Calculated properties

L12 Mn3Ge, -1% isotropic strain within the (001) plane
functional: PBEsol+DMFT
theoretical bandgap energy: 0.00 eV
measured: unstrained Mn3Ge (phase not stated): band gap 0 eV (a metal, no gap)

Cs2CdS2 (space group Ibam), +1.6% biaxial strain in the (010) plane
functional: optB86b-vdW
theoretical bandgap energy: 2.14 eV

KInO2 (space group P6_3/mmc)
functional: DFT-LDA
theoretical bandgap energy: 2.11 eV

Zn4SSe2Te (space group I-4)
functional: hybrid DFT (HSE06)
theoretical bandgap energy: 2.40 eV